Computed values

crystal, symmetry, case, expt., functional, remark, formation energy [eV/atom]
CuLaSrO4, No. 65, -, -, rSCAN, doubtful: it includes the strain energy of another functional's geometry, -2.52
CuAuTi2Si4, No. 115, -, -, DFT (PBEsol), -, -0.48
ZrAl2SrO6, No. 155, -, -, MACE-MPA-0+D3(BJ) (machine-learned potential), -, -3.24
NiPd2PtSi2, No. 156, -, -, r2SCAN meta-GGA, doubtful: it includes the strain energy of another functional's geometry, -0.55
Au2Ga3AlP6, Cm, -, -, PBE+D3, doubtful: it includes the strain energy of another functional's geometry, -0.21
HgPbSSe, No. 156, -, -, DFT (PBE), -, -0.27
AlCoNa2O4, No. 12, -, -, DFT (PBEsol), -, -2.01
CsSbNb2O7, P4/mmm, -, -, DFT (PBE), doubtful: it includes the strain energy of another functional's geometry, -2.09
alpha-WO3, No. 129, -, "WO3 (P21/c): formation enthalpy -201.45 kcal/mol (298 K, yellow form)", r2SCAN meta-GGA, -, -2.30
ZrHfScLiO6, No. 82, -, -, SevenNet-l3i5 (machine-learned potential), -, -3.02
Ge2BiAsTe5, No. 156, P3m1 atomic arrangement with 30% mixed pairs, -, MACE-MPA-0 (machine-learned potential), doubtful: it includes the strain energy of another functional's geometry, -0.12
In3PAs2, I-4m2, -, -, DFT-LDA, -, -0.20
WC2, No. 180, -, -, rev-vdW-DF2, doubtful: it includes the strain energy of another functional's geometry, 1.10
K6AuCuO2, P-6m2, -, -, PBE+D3(BJ), doubtful: it includes the strain energy of another functional's geometry, -0.54
Hg3Cd5Te8, No. 8, -, -, PBEsol+D3(BJ), doubtful: it includes the strain energy of another functional's geometry, -0.13
PbScAsBr2, No. 187, -, -, r²SCAN+rVV10, -, -0.82
NiZr3Si4, No. 6, -, -, DFT (PBEsol), -, -0.73
Al2Ga2ScN5, No. 12, -, -, PET-OMat-S (machine-learned potential), -, -0.87
VSe, No. 186, -, -, DFT-LDA, doubtful: it includes the strain energy of another functional's geometry, -0.08
NbSSe, No. 160, -, -, PBE+D3(BJ), -, -1.01
Ni4La7B9, No. 12, -, -, DFT (PBE), -, -0.09
Nb2MgSrO6, No. 123, -, -, MACE-MPA-0 (machine-learned potential), -, -2.57
ZrSi5C2Ge4, Pm, -, -, DFT (PBEsol), -, 0.08
Al2In5NAs6, No. 44, -, -, DFT (PBEsol), -, -0.16